LaAg$_2$GeSi in #107 | DFT-HSE06 (remark: without LO-TO splitting) | highest Γ-point phonon frequency 357 1/cm
RuAu$_3$ in #221 | DFT-HSE06 | K$_0$ 180 GPa
Ti2SSeTe2 in P3m1 | vdW-DF-C09 | cell volume per atom 23.4 Å³/atom
CuGa$_2$AsS$_2$ in #119 | LDA+U | calculated band gap 0.45 eV